Simulation summary

r2SCAN+rVV10//rev-vdW-DF2 run on reaction Ru(EtCp)(dmpd)* + O* → Ru(CH3C(CH)CHC(CH2)CH3)(EtCp)* + OH* on Ru(0001), dmpd: 2,4-dimethylpentadienyl (remark: the same calculation in rev-vdW-DF2 missed its lab check; an adsorbed state has a lower form, perhaps behind a barrier) finished: ETS − EIS, with the reactants adsorbed separately as the initial state = 1.16 eV
r2SCAN+rVV10//rev-vdW-DF2 run on CH3C(O)2CHC(CH)O* + O* → CH3C(O)2CHC(C)O* + OH* on Mo(110) (remark: the same calculation in rev-vdW-DF2 missed its lab check) finished: ETS − EIS, with the reactants adsorbed separately as the initial state = 1.34 eV